First-principles data

formula	space group	case	theory	remark	result
LiTiNO	P-6m2	-	DFT-PBEsol	-	minimum optical phonon frequency ω_min at the Γ point (imaginary modes negative) -164.0 1/cm
calcium trisulfide	P-42_1m	-	DFT-PBEsol	-	elastic modulus C33 98.09 GPa; elastic modulus C44 24.74 GPa; highest phonon frequency at q = 0 for the cell used in the calculation 446.9 1/cm; νH 0.252; polycrystalline longitudinal sound velocity 5.605 km s⁻¹; transverse sound velocity vt of the polycrystalline aggregate 3.228 km s⁻¹
tetragonal perovskite lead titanium oxide	-	-	DD-r²SCANH	-	theoretical band gap Eg 3.19 eV
Ti3C2N	I4/mmm	-	SevenNet-l3i5 (machine-learned potential)	-	shear modulus (VRH average) 166.7 GPa; isotropic Young's modulus in the Voigt–Reuss–Hill (VRH) scheme 408.9 GPa; elastic modulus C11 477.9 GPa; elastic modulus C12 158.7 GPa; elastic modulus C13 127.4 GPa; elastic modulus C33 464.6 GPa
TiMoVCrC2	P4mm	-	DFT-HSE06	without LO-TO splitting	highest Γ-point phonon frequency 740 1/cm
LaCoAl5	P4/mmm	-	DFT-r2SCAN	-	bulk modulus K 88 GPa
Sr3Ca3CoCu2Al3	Cm	at 2 GPa	HSE03+SOC	-	near-Fermi-level density of states (DOS, window half-width ≈ 0.4 eV) 0.745 states/eV per atom
HfPb2GeO8	Cmm2	-	PET-OMat-S (machine-learned potential)	-	volume 12.9 Å^3/atom
YRuAl2	Cmcm	on the lattice of YCoAl2	DFT-PBEsol	-	minimum optical phonon frequency ω_min at the Γ point (imaginary modes negative) 79.73 1/cm
V2Rh3	Immm	at 16 GPa	DFT-r2SCAN	-	maximum first-shell V–neighbour separation r_max 2.858 Å; relative volume change -5.441 %
In3Al2N2P3	R3m	+1.2% uniaxial strain along [1-100]	DFT-r2SCAN	-	average strain perpendicular to the loading direction -0.342 %
Ga2Al2BAs5	R3m	+1% biaxial strain in the (10-10) plane	DFT-PBEsol	without LO-TO splitting	highest Γ-point phonon frequency 613 1/cm